According to DFT (PBEsol), a Ca-for-Pd substitution in L12 FePd3 (Pm-3m, #221) (1-in-24 replacement) (remark: doubtful) has a cell spin magnetic moment of 32.23 μ_B. According to DFT-LDA, CsKC2N10O4 (P1) (remark: doubtful: it includes the strain energy of another functional's geometry) has a ΔH_mix relative to KCN5O2 (Cc) and CsCN5O2 (Cc) of 4.726 meV/atom.